Computed values

crystal; symmetry; method; result; expt.
Mn5O8; C2/m; HSE06; calculated min. direct gap 2.26 eV; -
antifluorite Rb2O; Fm-3m; HSE06; calculated min. direct gap 3.37 eV; -
La2ZnO4; P42/ncm; HSE06; "calculated min. direct gap 3.26 eV; calculated density 6.87 g/cm3; ΔE vs. competing phases 89 meV atom⁻¹"; -
chalcopyrite CuBSe2; -; HSE06; calculated min. direct gap 2.39 eV; -
AgIn2AsTe2; I-4m2; PBE0; "calculated min. direct gap 1.08 eV; calculated density 5.76 g/cm3; ΔE vs. competing phases 13 meV atom⁻¹"; -
Mn3O4; I41/amd; r2SCANh; "calculated min. direct gap 2.27 eV; calculated density 4.88 g/cm3; ΔE vs. competing phases -68 meV atom⁻¹"; density = 4.8 g/cm³ (hausmannite, artificial oxide, specific gravity)
BaZnOTe; Cmcm; r²SCAN; calculated min. direct gap 2.02 eV; -
cesium niobium chloride (Cs3Nb2Cl9); P6_3/mmc; HSE06; calculated min. direct gap 1.32 eV; -
indium niobium oxide (InNb3O9); P2_1/m; HSE06; "calculated min. direct gap 4.13 eV; calculated band gap including spin-orbit coupling 4.02 eV"; -
magnesium cadmium zinc selenide (MgCdZn2Se4); I-42m; r2SCAN+rVV10; calculated min. direct gap 1.91 eV; -
brownmillerite Sr2In2O5; Ima2; HSEsol; "calculated min. direct gap 2.32 eV; calculated density 5.92 g/cm3; ΔE vs. competing phases 43 meV atom⁻¹"; -
tin selenide (SnSe); Pnma; HSE06+D3; "calculated min. direct gap 0.91 eV; calculated density 6.51 g/cm3; ΔE vs. competing phases -120 meV atom⁻¹"; smallest direct gap = 1.3 eV, density = 6.179 g/cm³ (orthorhombic, 300 K)
ScSbTe3; Pnma; HSE06; "calculated min. direct gap 1.18 eV; calculated band gap including spin-orbit coupling 0.95 eV"; -
CaGe4O9; P321; HSE06; calculated min. direct gap 5.19 eV; -
barium tin sulfide (BaSnS2); P2_1/c; HSE06; "calculated min. direct gap 2.46 eV; calculated band gap including spin-orbit coupling 2.29 eV"; band gap = 2.4 eV (monoclinic)
kyawthuite (BiSbO4); -; HSE06; calculated min. direct gap 4.41 eV; -